Simulation summary

compound; symmetry; method; ΔEf [eV/atom]
rhombohedral Pb2CaBr6; No. 166; r2SCAN+rVV10; -1.44